Computed values

Within r2SCAN+rVV10 shifted to the HSE06 gap, Bi4Mg10Pt (space group I4/m, tetragonal) is found to have a calculated blueshift of the absorption onset from the bandgap of 0.21 eV, a direct optical absorption onset E_onset at 10 μm⁻¹ of 1.34 eV, a direct absorption coefficient at 589 nm of 63 per μm and an ideal PCE at 0.5 μm absorber thickness (direct transitions only) of 17.5 %.
Within r2SCAN shifted to the HSE06 gap, CuNpSe2 (space group P21/c) is found to have a calculated blueshift of the absorption onset from the bandgap of 0.30 eV, a direct optical absorption onset E_onset at 10 μm⁻¹ of 1.86 eV, a direct absorption coefficient at 589 nm of 21 per μm and an ideal PCE at 0.5 μm absorber thickness (direct transitions only) of 25.2 %.